magnesium acetylide (P4₂/mnm) (-0.75% biaxial strain in the (110) plane) was studied in r2SCAN meta-GGA, where its electron effective mass m* equals 0.42 mₑ.
Within r2SCAN meta-GGA, thallium(I) arsenate (P4̄3n) (remark: doubtful) is found to have an electron effective mass m* of 0.50 mₑ.
Hf2 N2 Se1 (P6₃/mmc) (+1.6% biaxial strain in the (0001) plane, other dimensions held) was studied in r2SCAN meta-GGA, where its electron effective mass m* equals 0.44 mₑ.
carbon disulfide (P4₂/mnm) (at 4 GPa) was studied in HLE16, where its electron effective mass m* equals 1.73 mₑ.
Within TASK, Cs1 Hg1 N3 O6 (R3) (-3% biaxial strain in the (0001) plane) is found to have an electron effective mass m* of 0.40 mₑ.
Within rev-vdW-DF2, Al1 Cl6 Y1 (C2) (-2% biaxial strain in the (001) plane) is found to have an electron effective mass m* of 1.08 mₑ.
Within r2SCAN meta-GGA, 21R-silicon carbide (+6.75% shear strain between [1-100] and [0001]) (remark: doubtful) is found to have an electron effective mass m* of 0.45 mₑ. Experimentally, unstrained SiC (alpha, wurtzite, P63mc) has an electron mass of 0.6 m_e (300 K).
C₁₀H₈Br₂Cl₂P₂Pt (P1̄) was studied in rVV10 (remark: doubtful), where its electron effective mass m* equals 1.06 mₑ.
Ca2 O8 Zr3 (C2/m) was studied in DFT (PBEsol), where its electron effective mass m* equals 1.04 mₑ.
Br4 Hg1 Pb1 Tl2 (C2/m) (-1% biaxial strain in the (100) plane) was studied in GLLB-SC, where its electron effective mass m* equals 0.38 mₑ.
C12H16NiO2S8 (P-1) (at 4 GPa) was studied in rVV10 (remark: doubtful), where its electron effective mass m* equals 1.57 mₑ.
Cd3Hg2Zn3S8 (P3m1) (-1.5% uniaxial strain along [0001]) was studied in DFT (PBEsol), where its electron effective mass m* equals 0.09 mₑ.
C4I2F6Te (C2/c) was studied in r2SCAN+D4, where its electron effective mass m* equals 2.58 mₑ.
C₄H₆I₂N₂Zn (Cmcm) was studied in rVV10, where its electron effective mass m* equals 0.81 mₑ.
Within r2SCAN meta-GGA, Al3 Ga1 P4 (Amm2) (remark: doubtful) is found to have an electron effective mass m* of 0.39 mₑ.
ZnSiPSb (Cc) was studied in DFT-LDA, where its electron effective mass m* equals 0.38 mₑ.
Within DFT-LDA, RbHg2AlTe4 (I222) is found to have an electron effective mass m* of 0.18 mₑ.
Within DFT (PBEsol), Br5 Cl1 Cs2 Hf1 (I4mm) (on the lattice of Cs2TiClBr5) (remark: doubtful) is found to have an electron effective mass m* of 1.26 mₑ.
Within HSE06 hybrid DFT, Ga2Se2Te (I41md) (+1% biaxial strain in the (100) plane, other dimensions held) is found to have an electron effective mass m* of 0.19 mₑ.
Ir4 S3 Sb4 Te1 (R3) was studied in r2SCAN meta-GGA, where its electron effective mass m* equals 0.63 mₑ.
Within r2SCAN meta-GGA, Ag1 Se1 Te1 Y1 (P2/m) (remark: doubtful) is found to have an electron effective mass m* of 0.36 mₑ.
Within r2SCAN meta-GGA, Be1 C1 N2 (I4̄2d) (+1.5% biaxial strain in the (001) plane, other dimensions held) is found to have an electron effective mass m* of 0.89 mₑ.
Within DFT (PBEsol), Se1 Sr4 Te3 (Cmmm) (remark: doubtful) is found to have an electron effective mass m* of 0.33 mₑ.
Within r2SCAN meta-GGA, Hf1 Li2 Rb2 Te4 (C2/m) (remark: doubtful) is found to have an electron effective mass m* of 0.39 mₑ.